DFT results

HfN5NbZr3 in I4mm, tetragonal, (110) facet, 6.8 Å thick / r2SCAN (remark: doubtful: the cells may differ in a second way, such as a distortion that only some of them made, so their differences needn't come from the stated change) / specific surface energy 1.56 J/m^2
In2SSe in Pmn2_1, orthorhombic, (110) facet, 3.8 Å thick / HSE12 / computed E_g^dir 1.835 eV